Computed values

crystal; symmetry; case; theory; remark; result
MgTiBr6; R-3; -; vdW-DF3-opt1; -; cell volume per atom 26.0 Å³/atom
PtPd₂Au; P4/mmm, tetragonal; +1% biaxial strain in the (001) plane; WC; -; "DOS within ~0.2 eV of EF 1.524 states/eV per atom; average electron speed at the Fermi level 2.624 10⁵ m/s"
Te₂Se; P6₃mc, hexagonal; +3% uniaxial strain along [0001]; r²SCAN+rVV10; doubtful; harmonic mean of the directional hole effective masses 0.364 mₑ
Mo₄W₅; C2/m, monoclinic; -; TM; -; DOS within ~0.2 eV of EF 0.510 states/eV per atom
Ge3Si; P21/m; -; r2SCAN meta-GGA; -; minimum optical phonon frequency ω_min at the Γ point (imaginary modes negative) 60.51 1/cm
Mg4CdBeS6; P2/m; -; r2SCAN meta-GGA; -; enthalpy of formation -1.30 eV per atom
LiHTe; Pmc2₁, orthorhombic; -; WC; -; cell volume per atom 22.4 Å³/atom
BaCu₂Bi₄; Cmmm, orthorhombic; -; r²SCAN+D3(BJ); -; "volumetric mass density 9.357 g cm⁻³; nearest-neighbor distance averaged over all atoms 2.851 Å; unit cell dimension a 4.622 Å; lattice constant b 18.31 Å; lattice parameter c 4.615 Å; mean Cu-site bond distance (CN = 5) 2.784 Å"
Hf₂IrSi₂; C2/m, monoclinic; at 4 GPa; DFT (PBEsol); -; DOS within ~0.2 eV of EF 0.461 states/eV per atom
Ta₃Al₄; Immm, orthorhombic; -; rSCAN; -; DOS within ~0.2 eV of EF 0.469 states/eV per atom
HfV₄C₄P; I4/mmm, tetragonal; -; MACE-MPA-0 (machine-learned potential); -; "second-order elastic constant C44 52.39 GPa; ν (Hill average) 0.281; isotropic aggregate VP 7.133 km/s; transverse elastic wave velocity in the polycrystal 3.939 km/s; elastic-constant Debye temperature TD 590.1 K"
Pt₃TiTeSe₇; Cm, monoclinic; +1.6% biaxial strain in the (001) plane, other dimensions held; DFT-LDA; -; DOS within ~0.4 eV of EF 0.259 states/eV per atom
TiMo; Fd3̄m, cubic; -; r²SCAN+SOC; doubtful; average electron speed at the Fermi level 3.940 10⁵ m/s
C₄F₆; R3̄m, rhombohedral; at 1.5 GPa; HSE06+D3; -; "unit cell dimension a 7.402 Å; lattice parameter c 7.808 Å; volumetric mass density 2.179 g cm⁻³; nearest-neighbor distance averaged over all atoms 1.310 Å; d_min(C–first shell) 1.190 Å; maximum distance from C to its first-shell neighbors 1.454 Å"
Ag₆Au₂In; Immm, orthorhombic; -; r²SCAN+rVV10; -; DOS within ~0.2 eV of EF 0.252 states/eV per atom
selenium trioxide (SeO₃); P4̄2₁c, tetragonal; at 6 GPa; GW (G0W0 from r²SCAN); -; computed Eg (direct) 5.101 eV